DFT results

| compound | functional | remark | log10 of the upper-bound first-order rate constant (s⁻¹) in the high-pressure limit at 200 °C | log10 of the upper-bound first-order rate constant (s⁻¹) in the high-pressure limit at 300 °C | log10 of the upper-bound first-order rate constant (s⁻¹) in the high-pressure limit at 400 °C |
|---|---|---|---|---|---|
| the gas-phase reaction GaH2(OMe) → GaH(OMe) + H | a collision-limit estimate on PBE0-D3(BJ) | not checked against measurements | -18.3 | -12.2 | -7.9 |